Crystal & Symmetry & System & lab value & Functional & Remark & Result \\
\hline
lutetium pyrosilicate (Lu₂Si₂O₇) & #12 & -3% isotropic strain within the (100) plane & Lu2Si2O7 (C2/m): refractive index 1.74 (Ce-doped) & r2SCAN meta-GGA & - & minimum optical phonon frequency ω_min at the Γ point (imaginary modes negative) 87.44 cm-1; mean high-frequency relative permittivity 3.145; directionally averaged long-wavelength refractive index 1.773 \\
CuHg₂GaSe₄ & #82 & - & - & GAM & - & elastic constant C44 24.91 GPa; Poisson's ratio νH in the Hill approximation 0.300; longitudinal wave velocity of the polycrystalline aggregate 3.171 km/s; isotropic aggregate VS 1.696 km/s; ΘD (elastic) 185.3 K \\
Ag₂Zr₂Zn & #139 & - & - & DFT-LDA & - & calculated bandgap 0.00 eV \\
V₂AgCu & #99 & - & - & DFT (PBEsol) & - & in-plane ρ0 × λ (⊥ c) 6.966 10⁻¹⁶ Ω m²; (ρλ)_c 11.86 10⁻¹⁶ Ω m² \\
Cs2AgRhCl6 & P-3m1 & +2% biaxial strain in the (10-10) plane & - & r2SCAN meta-GGA & - & unit-cell parameter c 6.678 angstrom; calculated density 3.753 g/cc; average nearest-neighbor distance ⟨dNN⟩ 2.656 angstrom; minimum distance from Cs to its nearest neighbors 3.599 angstrom; longest Cs–X distance (X = first-shell neighbor) 3.682 angstrom; ε⊥ (normal to the (101̄0) plane) -0.696 % \\
gadolinium nickelate (GdNiO₃) & #167 & - & - & DFT (PBEsol) & - & minimum optical phonon frequency ω_min at the Γ point (imaginary modes negative) 55.08 cm-1 \\
Mn₂NiGe & #123 & - & - & DFT-LDA & - & density of states within about 0.4 eV of the Fermi energy 1.055 states/eV per atom; spin polarization near the Fermi level -18.26 %; maximum spin magnetic moment on a single atom 2.575 μB \\
NaIn₂GaCl₄ & #10 & - & - & DFT-LDA & - & electron effective mass m* 0.23 m_e \\
Ca₂Os₂Ge₂C & #12 & +3.6% shear deformation between [010] and [001] & - & DFT (PBEsol) & - & density of states within about 0.2 eV of the Fermi energy 0.346 states/eV per atom; E_strain 4.043 meV/atom; σ_shear 2.024 GPa \\
Rb2LaYO4 & P2/m & - & - & DFT (PBEsol) & - & compression modulus 79 GPa \\
CaCuRuGe₂ & #119 & - & - & DFT (PBEsol) & - & density of states within about 0.2 eV of the Fermi energy 0.580 states/eV per atom; GH 44.40 GPa; Hill-averaged Young's modulus 116.2 GPa; elastic constant C11 147.8 GPa; elastic constant C12 60.96 GPa; elastic constant C13 86.20 GPa \\
ordered Cd₀.₇₅Zn₀.₂₅S₀.₇₅Se₀.₂₅ & #156 & - & - & Stillinger-Weber (force field) & without LO-TO splitting & highest phonon wavenumber at q = 0 (without LO–TO splitting) 440 cm-1 \\